Compound & Space group & System & Method & Density of states within about 0.4 eV of the Fermi energy [states/eV per atom] \\
\hline
TaW₂MoS₈ & No. 8 & As-for-S substitution (As_S) (site 1 of 8), site fraction 1/32 & r2SCAN+D3(BJ) & 0.331 \\